First-principles data

Calculations on iron boride (Fe3B) (I-42m) (biaxial ε_∥ = -2.4%, (100) plane) with DFT (PBEsol) yield a volume of 9.0 Å³ per atom. With PET-OMAD-S (machine-learned potential), we obtain for Sr3Ga2As4 (C2/m) a volume of 25.6 Å³ per atom.